V_O + N near the interface of a-HfO2 on a-InGa3Zn2O8, 0.1 Å from interface 2 on the amorphous HfO2 side by HISS (remark: one site in one model; a metastable level in HSE06; includes a wider rearrangement of the stack; the same calculation in HSE06 missed its lab check) => (+3/+2) charge transition level above the VBM of amorphous InGa3Zn2O8 2.45 eV, (+2/+1) charge transition level above the VBM of amorphous InGa3Zn2O8 2.57 eV
H interstitial near the amorphous Al2O3/amorphous InGa3Zn2O8 interface, within amorphous InGa3Zn2O8, 0.6 Å off interface 1, attached to 1 O in charge state q = +1, to 1 Zn in charge state q = -1 by r²SCAN (remark: one site in one model; a metastable level in HSE06; the glass itself may hold the carrier; the same calculation in HSE06 missed its lab check) => (0/-1) charge transition level above the VBM of amorphous InGa3Zn2O8 0.84 eV